Task: estimate the rVV10 result for an atomically thin sheet of V3CrSe8 (space group R-3m) (2-layer).
Answer: DOS near E_F (about ±0.2 eV) 0.671 states/eV per atom, DOS spin polarization near E_F -36.96 % and maximum local spin moment 2.289 μB